Simulation summary

a-Al<sub>2</sub>O<sub>3</sub> on a-SiO<sub>2</sub>, interstitial H (charge +1; 2.3 Å into the amorphous SiO2 from the interface; nearest its centre are H at 0.0 Å, O at 1.0 Å and O at 2.0 Å) in a stack by PBEsol on HSE06 geometries (remark: atoms' shifts narrowly missed their lab check; one small model of the interface; includes a wider rearrangement of the stack) → defect-induced initial-state ΔE<sub>B</sub>(O 1s) for one atom at a distance of 3.4 Å from the defect center 0.41 eV, defect-induced chemical shift of the oxygen 1s binding energy (initial state, one atom, lower-valued of 2 environments at 3.5 Å from the defect centre) 0.35 eV, defect-induced ΔE<sub>B</sub>(O 1s) (initial state, one atom 3.5 Å from the defect center, higher of 2 distinct values there) 0.48 eV, defect-induced initial-state ΔE<sub>B</sub>(O 1s) for one atom at a distance of 3.6 Å from the defect center -0.21 eV
SiO2 on 4H-SiC(11-20), Si vacancy (charge -2; 0.7 Å into the 4H-SiC from the interface; nearest its centre are C at 0.7 Å, Si at 1.3 Å and C at 1.7 Å) in a stack by PBEsol on HSE06 geometries (remark: atoms' shifts narrowly missed their lab check; one small model of the interface; atoms move off their sites; not converged with the cell's size) → defect-induced ΔE<sub>B</sub>(O 1s) (initial state, one atom 2.6 Å from the defect center, higher of 2 distinct values there) -1.00 eV, defect-induced initial-state ΔE<sub>B</sub>(Si 2p) for one atom at a distance of 2.9 Å from the defect center -0.73 eV, defect-induced initial-state Si 2p binding-energy shift for one atom 3.0 Å from the defect center (3rd highest value among 3 site types at that distance) -1.14 eV, defect-induced initial-state Si 2p binding-energy shift for one atom 3.0 Å from the defect center (2nd highest value among 3 site types at that distance) -0.74 eV, defect-induced initial-state Si 2p binding-energy shift for one atom 3.0 Å from the defect center (highest value among 3 site types at that distance) -0.32 eV, defect-induced initial-state ΔE<sub>B</sub>(C 1s) for one atom at a distance of 3.0 Å from the defect center -0.98 eV